DFT results

| Formula | Symmetry | Functional | Harmonic mean of the directional hole effective masses [m0] |
|---|---|---|---|
| Li10O9Zn4 | #137 | SG4 | 1.793 |